When an O atom (bonded to 2 Ga and 1 Zn; 2.71 Å from the defect) at an O vacancy (charge 0; the missing O was bonded to 1 Ga and 3 Zn; nearest metals Ga at 1.5 Å, Zn at 1.5 Å, Zn at 2.6 Å, Zn at 2.7 Å and Ga at 3.6 Å) in amorphous InGaZnO4 (a-InGaZnO4) is calculated with HSE06 on r2SCAN geometries (remark: such values missed their lab check; a learned potential made the glass), the ¹⁷O quadrupole coupling constant (C_Q) is 5.94 MHz.